WC predicts that neutral As on the Sb site (next to 4 Ga) in In2Ga5As2Sb5 [Imm2] (28-atom cell, from the pure elements) (remark: doubtful: it includes the strain energy of another functional's geometry) has an energy of formation of -0.2 eV. PET-MAD-S 1.6 (machine-learned potential) predicts that a neutral vacant Ir site in Ir2AuZn3 [Cmmm] (24-atom cell, from the pure elements) has an energy of formation of 0.4 eV.